Calculated properties

## InFe2Ti (P4/mmm, no. 123), +−+− spin arrangement
WC results
remark: doubtful: it includes the strain energy of another functional's geometry
energy relative to the FM-initialized state: 7.666 meV per Fe atom

## CuFeCoSnGe (Pmma), spins 90° spiral
HSE06 hybrid DFT results
remark: doubtful
energy relative to the FM-initialized state: 63.30 meV per Fe atom

## Na2FeBr4 (Cmmm), spins up-up-down
DFT (PBEsol) results
remark: doubtful: the run may have ended in a false, metastable or unconverged electronic or spin state
energy relative to the FM-initialized state: 55.65 meV per Fe atom

## FeB (iron monoboride) (Pnma, no. 62), ↑↑↓↓
DFT-LDA results
remark: doubtful
energy relative to the FM-initialized state: 77.14 meV per Fe atom

## hexagonal Fe3Ge, +−+− spin arrangement
mBEEF results
remark: doubtful
energy relative to the FM-initialized state: 206.9 meV per Fe atom

## Na2Fe2OSe2 (I4/mmm), spins up-down-up-down
DFT-LDA results
remark: doubtful
energy relative to the FM-initialized state: -8.434 meV per Fe atom

## Os2FeZrB2 (Cmmm, no. 65), spiral magnetic structure, 120° turn angle
DFT-LDA results
remark: doubtful
energy relative to the FM-initialized state: 39.25 meV per Fe atom

## NiFeAs (P-62m, no. 189), ++− spin pattern
TM results
remark: doubtful
energy relative to the FM-initialized state: 13.92 meV per Fe atom

## FeNaH3 (P63/mmc, no. 194), ↑↑↓↓
r2SCAN+SOC results
remark: doubtful
energy relative to the FM-initialized state: 257.3 meV per Fe atom